formula; case; theory; remark; result
rupture of the Si–N linkage of Si(CH3)(NH2)2-NHSiH3 (a molecular model of SiCN) on attack by HF together with H3PO4 in water; 3 further explicit waters, etchant at 1 mol/L, its parts already together, associative path; PBE0-D3(BJ)/SMD//B3LYP-D4; this method missed its lab check; "Gibbs energy of the fourth transition state relative to the separated reactants (Si-N breaks, 25 °C) -59.9 kJ/mol; Gibbs energy of the product complex relative to the separated reactants (25 °C) -115.6 kJ/mol"
the aqueous cleavage of the Ta-O bond of TaO(OH)2-OTaO(OH)2 (a cluster model of Ta2O5) by H2O2 (keeping its O-O bond); 3 further explicit waters, etchant at 1 mol/L, a path on which the metal first binds the new group; ωB97M-V/C-PCM//B3LYP-D4; "this method missed its lab check; includes the metal's uptake of water; the metal may hold too few waters; forms with a further bridge, which can be much lower, were left out"; "Gibbs energy of the fourth transition state relative to the separated reactants (Ta-O breaks and H transfer, 25 °C) -89.2 kJ/mol; Gibbs energy of the product complex relative to the separated reactants (25 °C) -109.9 kJ/mol"